First-principles data

Q: What does r2SCAN+rVV10 give for a neutral Mg vacancy in Cs6MgTe4 (P63mc) (Mg-rich)?
A: The formation energy is 3.90 eV.

Task: estimate the r2SCAN meta-GGA result for a neutral O vacancy in Y3Fe2Ga3O12 (Ia-3d) (O-rich).
Answer: formation energy 4.74 eV

Task: estimate the r2SCAN meta-GGA result for a neutral Ti vacancy in TiCoSi (Pnma) (Ti-rich).
Answer: formation energy 3.82 eV

Q: What does r2SCAN meta-GGA give for a neutral O vacancy in Rb2TiSi3O9 (P63/m) (O-rich)?
A: The formation energy is 5.79 eV.

Q: What does r2SCAN meta-GGA give for a neutral nitrogen monovacancy (VN) in ScZr₄N₆ (C2/m, No. 12) (N-rich)?
A: The formation energy is 3.75 eV.

Q: What does r2SCAN meta-GGA give for a neutral oxygen monovacancy (VO) in lanthanum zirconate (La₂Zr₂O₇) (Fd3̄m, No. 227) (O-rich)?
A: The formation energy is 6.60 eV.

Task: estimate the r2SCAN+rVV10 result for a neutral copper monovacancy (VCu) in CuIn₃Sb₂Te₂ (P4̄m2, No. 115) (Cu-rich).
Answer: formation energy 0.33 eV

Task: estimate the r2SCAN meta-GGA result for a neutral nickel monovacancy (VNi) in Nd₅Ni₆In₁₁ (Cmmm, No. 65) (Ni-rich).
Answer: formation energy 0.79 eV

Task: estimate the r2SCAN meta-GGA result for a neutral cobalt monovacancy (VCo) in L21 Co₂FeAl (Co-rich).
Answer: formation energy 1.98 eV

Task: estimate the r2SCAN+U result for a neutral oxygen monovacancy (VO) in inverse spinel nickel ferrite (Imma, No. 74) (O-rich).
Answer: formation energy 4.14 eV

Task: estimate the r2SCAN+rVV10 result for a neutral Ga vacancy in defect chalcopyrite CdGa2Te4 (I-4) (Ga-rich).
Answer: formation energy 2.50 eV

Q: What does DFT (PBEsol) give for a neutral oxygen monovacancy (VO) in Sr₂NiScPO₃ (P4/nmm, No. 129) (O-rich)?
A: The formation energy is 5.74 eV.